[harmonic transition-state theory on rev-vdW-DF2] CH2NHC(ads) → CH2NC(ads) + H(ads) on Si-terminated CoSi2(111) (remark: this method missed its lab check on barriers): decadic logarithm of the forward rate coefficient in s⁻¹ at 200 °C = 0.6, decadic logarithm of the forward rate coefficient in s⁻¹ at 300 °C = 2.8, decadic logarithm of the forward rate coefficient in s⁻¹ at 400 °C = 4.4, common logarithm of the rate constant of the back reaction in s⁻¹ per site, at 300 °C and unit coverages = 4.4
[transition-state theory on r2SCAN+rVV10] bare (0001) face of ruthenium, reaction [C4H7O]* + Ru(dmbd)(CO)3 → [C4H7O]Ru(dmbd)(CO)2* + CO (Ru(dmbd)(CO)3 = tricarbonyl(2,3-dimethylbutadiene)ruthenium) at a full inhibitor layer of butanal (bound by butanal → C4H7O* + ½ H2; 3.8 per nm²), less one molecule per cell,, 1.57 nm² supercell, gas pressure 10 Pa (remark: not checked against measurements; a spectator ligand has slipped on or left its metal; with estimated vibrations): log10 of the pre-exponential factor for the reaction from the adsorbed state in s⁻¹ at 250 °C = 13.1, log10 of the rate constant from the adsorbed state in s⁻¹ at 250 °C = 3.8
[DFT-PBEsol] C-doped Σ9 (221)[1-10] symmetric tilt grain boundary of fcc Rh, one segregated atom for every 0.87 nm² of boundary (remark: only its sign in r2SCAN was checked against measurements): Rice-Wang ΔW_sep per solute, most favorable free-surface site on either side of the fracture (< 0 embrittling) = -0.28 eV
[LAK on r2SCAN geometries] amorphous Ga2O3, O atom (bonded to 3 Ga; 2.54 Å from the defect) at interstitial H (charge +1; as a hydroxyl; nearest metals Ga at 2.4 Å, Ga at 2.5 Å, Ga at 2.6 Å, Ga at 2.6 Å and Ga at 2.7 Å) (remark: such values missed their lab check; a learned potential made the glass): C_Q(¹⁷O) = 4.34 MHz
[RPBE//rev-vdW-DF2] OBO on the (321) surface of molybdenum (remark: the same calculation in rev-vdW-DF2 missed its lab check): E_form (ref. H2O(g), BH3(g), H2(g)) = -3.90 eV
[HSE06 on r2SCAN geometries] amorphous InGaZnO4 of low density (5.24 g/cm³), H atom (neighbours Zn at 1.74 Å (which has 4 O); nearest O at 2.22 and 2.39 Å) with the most spin in its sphere at interstitial H (charge 0; as H on metal; nearest metals Zn at 1.7 Å, Zn at 2.3 Å, Zn at 2.9 Å, Ga at 3.1 Å and In at 3.4 Å) (remark: a learned potential made the glass; this form is never the stable one in HSE06): isotropic part of the ¹H hyperfine tensor = 1105 MHz, ¹H hyperfine coupling tensor principal component (smallest in magnitude) = 1102 MHz, middle eigenvalue of the ¹H hyperfine matrix (ordered by magnitude) = 1106 MHz, ¹H HFCC (largest-magnitude principal component) = 1107 MHz
[r2SCAN + Landauer transport] hcp Ru(0001) / Al-terminated θ-CuAl2(110) junction, stack given from the bottom up, 3/1 in-plane cell matching, maximum strain 2.3%, parallel close-packed rows (remark: this method missed its lab check on sharp joins of pure metals; an idealized interface): area-specific resistance = 1.81 fΩ m², mean electron reflectance for upward incidence from the lower Ru = 77.4 %, mean electron reflection probability for incidence from the upper CuAl2 = 58.3 %, areal Landauer conductance = 0.3758 ×10¹⁵ S/m²
[DFT (LDA)] wurtzite Al0.75Sc0.25N co-doped with Mg on 2.08% of cation sites and O on 2.08% of anion sites, cell relaxed to zero stress, single Al35Sc12MgN47O SQS, lowest-energy polarization inversion path found with no imposed uniformity, 48 f.u. (remark: not checked against measurements): activation barrier for ferroelectric switching = 73.1 meV per formula unit
[PBE0-D3(BJ)] gas-phase reaction B(OH)3 → B(OH)2 + OH (remark: not checked against measurements): BDE_298 = 596.8 kJ/mol, entropy of reaction at 298 K and 1 bar = 167 J/(mol K)
[DFT-r2SCAN] amorphous In-Ga-Zn oxide (In:Ga:Zn = 1:3:2), Ga atom (bonded to 5 O; 3.55 Å from the defect) at an O vacancy (charge +2; the missing O was bonded to 2 In and 1 Zn; nearest metals In at 2.2 Å, In at 2.5 Å, Zn at 2.7 Å, Ga at 3.4 Å and Ga at 3.5 Å) (remark: such values missed their lab check; a learned potential made the glass; includes a lasting rearrangement of the glass; the sign means little, as η is near 1): ⁷¹Ga QCC (C_Q) = -18.2 MHz, asymmetry ηQ of the quadrupole coupling tensor = 0.98
[PBE0-D3(BJ)//ωB97X-D3(BJ)] gaseous Se(tBu)Cl, name: (tert-butyl)chloroselenium (remark: not checked against measurements): VIE = 8.38 eV, IP_ad = 8.26 eV, adiabatic EA = 1.44 eV, anion vertical detachment energy = 2.88 eV
[r2SCAN-D4/SMD//B3LYP-D4] the aqueous oxidation of the Ge-Ge bond of GeH(GeH3)(SiH3)-GeH3 (a cluster model of SiGe) by peracetic acid, 3 further explicit waters, etchant at 1 mol/L, one-step oxidation (remark: this method missed its lab check): Gibbs free energy of the reactant complex relative to the separated reactants at 25 °C = 24.0 kJ/mol, Gibbs energy of the transition state relative to the separated reactants (2 Ge-O bonds form, Ge-Ge breaks and O-O breaks, 25 °C) = 95.6 kJ/mol, G(product complex) − G(separated reactants) at 25 °C = -308.9 kJ/mol